Calculated properties

Crystal	System	Theory	Remark	ΔE_seg for the lowest-energy segregation site, bulk Rh interstitial reference (negative = attractive) [eV]
interfacial B in the Rh(111)/SiO₂(0001) coincidence interface (crystalline SiO₂, α-quartz structure, O-terminated)	solute coverage 1 atom per 0.81 nm², 13:4 coincidence cell, 13.9° rotation, SiO₂ strained -1.5% and -1.5%	GGA-PBEsol	not checked against measurements; an idealized interface, with no sites tried inside the SiO2	-1.79
O at the Σ11 (113)[11̄0] symmetric tilt grain boundary of fcc Rh	solute concentration at the boundary of 1 atom/0.84 nm²	RPBE	the same calculation in r2SCAN missed its lab check	-0.55